[HSE06] AsGaIn2PSb in P1: V/N = 27.5 A^3/atom